DFT results

According to r²SCAN + T-matrix and Boltzmann transport, a Sn substitutional on C (Sn_C) in 4H-SiC (4H, hexagonal carbon site, +1 charge state with 1 unpaired electron, defect density 1e20 cm⁻³, electron-phonon scattering neglected, isotropic average) (remark: this method missed its lab check on dopants that give free carriers; the defect's scattering is probably a little low; leaves out scattering by the defect's spin or reorientation; rough, as its electronic state depends on the k-points) has a lattice thermal conductivity (LTC) at T = 200 K of 177 W/m-K, a lattice thermal conductivity (LTC) at T = 400 K of 96.4 W/m-K and a lattice thermal conductivity (LTC) at T = 600 K of 71.1 W/m-K.